- Al2ScN3 (P3m1), at the lattice parameters of Al2GaN3: HSE06 computed minimum direct energy gap 4.145 eV